{"compound": "ordered CaSe0.2S0.8", "space_group": "C2/m", "system": "at T = 300 K", "method": "r2SCAN", "phonon frequency below which 50% of the heat is carried for a grain size of 100 nm [cm^-1]": 111, "phonon frequency below which 90% of the heat is carried for a grain size of 100 nm [cm^-1]": 216}